Crystal & Symmetry & Case & Functional & Average bond length from Cs to its 3 closest atoms [Å] & Average bond length from Rb to its 3 closest atoms [Å] \\
\hline
CsRbH2Te2 & P21/m & 2 + 2 superlattice & HSE06 & 3.419 & 3.385 \\